Computed values

- Be3Zr2O7 in P-421m: HSE06 hybrid DFT theoretical band gap 5.37 eV